crystal, symmetry, theory, remark, ΔE (vs. P4132 phase) [meV per atom]
Mn, Im-3m, r2SCAN meta-GGA, doubtful: it includes the strain energy of another functional's geometry, 62.75